First-principles data

At the r²SCAN level, Au in dilute solid solution in HfGe (space group Pnma) shows a dissolution energy of gold of 0.27 eV, an E_sol(Au) at the solubility limit of 0.50 eV, a change in crystal volume on incorporating a single gold impurity of 5.3 Å³ and an Au–vacancy binding energy of 0.19 eV.